DFT results

A Hf dopant on an In site in indium monosulfide (InS) [Pnnm] (substituted fraction x = 1/16) was studied in r2SCAN+SOC (remark: doubtful), where its energy of substitution equals -0.60 eV.
The (111) surface of Cs2UBr6 [Fm-3m] (19.1 Å film) was studied in DFT (PBEsol) (remark: doubtful), where its spin polarization near the Fermi level equals 100 %.
Cs2NaCrF6 (110) [Fm-3m] (9.2-Å-thick slab) was studied in DFT (r2SCAN), where its surface formation energy equals 0.44 J/m².
TlFeBr3 (001) [Pnma] (15.1-Å-thick slab) was studied in optPBE-vdW, where its VBM depth below vacuum equals 4.82 eV.
HfTiSi4 (110) [Pmma] (7.6-Å-thick slab) was studied in DFT (PBEsol), where its mean density of states in a window of roughly ±0.2 eV centred on EF equals 0.410 states/eV per atom.
A sheet of TiSe2 [P63/mmc] (3 layers) was studied in rev-vdW-DF2, where its mean density of states in a window of roughly ±0.2 eV centred on EF equals 0.396 states/eV per atom.
A neutral Sc vacancy (site 3 of 3) in Y4Sc3InN8 [R3m] (supercell of 48 atoms) was studied in DFT (r2SCAN), where its average outward displacement of the defect's nearest neighbors equals 0.178 angstrom and its largest displacement magnitude among host-lattice atoms equals 0.185 angstrom.
Within PET-OMAD-S (machine-learned potential), Ba2GeO2Te2 [P2_1/m] is found to have an atomic volume of 25.3 A^3/atom.
KMnSbI6 [P312] was studied in hybrid DFT (HSE06), where its calculated largest energy gap near the Fermi level equals 3.435 eV, its calculated energy of the lowest unoccupied state relative to the highest occupied state equals 3.435 eV and its largest single-site spin moment (m_max) equals 4.515 Bohr magnetons.
A neutral Ru interstitial in SrCaRu2Ge2 [P4mm] (24-atom cell, from the pure elements) was studied in LAK (remark: doubtful: it includes the strain energy of another functional's geometry), where its E_form equals 2.55 eV.
Within rVV10, a 2D slab of In7GaSe5S3 [Pm] (layer number N = 1) (remark: doubtful) is found to have a VBM depth below vacuum of 6.11 eV.
A Mn dopant on a Pt site in NaPt3O4 [Pm-3n] (substituted fraction x = 1/12) was studied in r2SCAN+rVV10, where its energy of substitution equals -3.11 eV.
Ti3CrN4 [Cmmm] was studied in hybrid DFT (HSE06) (remark: doubtful), where its total magnetic moment per atom equals 0.19 μB/atom.
Within DFT (r2SCAN), Sc6TeSSe [Cm] is found to have an atomic volume of 21.4 A^3/atom.
Within DFT (PBEsol), Cu2ZnHg3B2Se8 [C2] is found to have a formation energy from the elements of -0.20 eV atom⁻¹.
AgAl3 (101) [P4/nmm] (11.3-Å-thick slab) was studied in hybrid DFT (HSE06) (remark: doubtful), where its mean density of states in a window of roughly ±0.2 eV centred on EF equals 0.313 states/eV per atom.
Within HISS, CaGa2Sn [Pnma] is found to have a mean density of states in a window of roughly ±0.4 eV centred on EF of 0.172 states/eV per atom.
Within TM, HfTe (11-20) [P-6m2] (5.5-Å-thick slab) is found to have a mean density of states in a window of roughly ±0.2 eV centred on EF of 0.726 states/eV per atom.
Within DFT (PBEsol), K2BF6 (010) [Cm] (7.8-Å-thick slab) is found to have a work function of 7.23 eV.
Within AM05, tetragonal Pt3Al [P4/mbm] is found to have a mean density of states in a window of roughly ±0.4 eV centred on EF of 0.542 states/eV per atom.
Within DFT (r2SCAN), an Au dopant on a Ge site in In4GeS3 [Pmmn] (substituted fraction x = 1/4) is found to have a lattice parameter a of 5.624 angstrom, a b-axis length of 8.966 angstrom, a unit-cell parameter c of 8.365 angstrom, an average distance from the dopant site to its 5 nearest neighbors of 2.672 angstrom and a relative change in mean atomic volume of 0.660 %.
RbZnInAs2 (100) [C2/m] (6.7-Å-thick slab) was studied in HISS, where its electron affinity (EA) equals 2.89 eV.
ScNbFeGe2 [C2/m] was studied in HISS+SOC, where its calculated electronic band gap equals 0.00 eV.
Bi3SeS3 (010) [P2_1/m] (7.7-Å-thick slab) was studied in DFT (PBEsol), where its average distance from each atom to its closest neighbor equals 2.606 angstrom, its slab thickness between the outermost nuclei equals 6.928 angstrom and its shortest interatomic distance equals 2.523 angstrom.
Within hybrid DFT (HSE06), a Br dopant on a B site in yttrium hexaboride (YB6) [Pm-3m] (substituted fraction x = 1/24) is found to have an energy of substitution of 6.18 eV.
Substitutional Ge in hcp aluminum [P6_3/mmc] (doped with 1.39% germanium) was studied in DFT (r2SCAN) (remark: doubtful), where its mean density of states in a window of roughly ±0.4 eV centred on EF equals 0.458 states/eV per atom.
Within r2SCAN+rVV10, Cs2Pd2CoS4 [Fmmm] is found to have a largest single-site spin moment (m_max) of 1.093 Bohr magnetons.
Within EAM (force field), FePd2Ni5 [I4/mmm] is found to have a Voigt–Reuss–Hill shear modulus of 53.00 GPa, a VRH Young's modulus of 142.0 GPa, an elastic stiffness coefficient c11 of 196.2 GPa, an elastic stiffness coefficient c12 of 122.2 GPa, an elastic stiffness coefficient c13 of 132.7 GPa and an elastic stiffness coefficient c33 of 166.0 GPa.
Ag substituting for W (15-fold site) in W5Si3 [C2/c] (1 in 20) was studied in hybrid DFT (HSE06), where its mean density of states in a window of roughly ±0.4 eV centred on EF equals 0.402 states/eV per atom.
SrSeV2O8 [C2/m] was studied in DFT (PBEsol), where its strong-absorption onset (α = 10 μm⁻¹) equals 2.336 eV, its optical reflectance for 589 nm light equals 23.16 %, its refractive index n (λ = 589 nm) equals 2.855 and its refractive index n (λ = 193 nm) equals 2.157.
BaAg6P2 [P4/mmm] was studied in r2SCAN+SOC, where its mean density of states in a window of roughly ±0.4 eV centred on EF equals 0.241 states/eV per atom.
Hf3ZrN4 [R3m] was studied in DFT (r2SCAN), where its lattice parameter a equals 3.466 angstrom and its unit-cell parameter c equals 33.98 angstrom.